Computed values

We ran HSE06 on r2SCAN geometries on an O atom (bonded to 2 Ga and 1 Zn; 2.75 Å from the defect) at an O vacancy holding two H (charge +2; as one H on metal and a hydroxyl; the missing O was bonded to 1 In, 1 Ga and 2 Zn; nearest metals Ga at 1.9 Å, Zn at 2.1 Å, Zn at 2.5 Å, In at 2.6 Å and Ga at 3.5 Å) in a-InGaZnO4 obtained at a quenching rate of 3 K ps⁻¹ (remark: such values missed their lab check; a learned potential made the glass; includes a lasting rearrangement of the glass) and found that its quadrupole coupling C_Q of ¹⁷O is 4.42 MHz.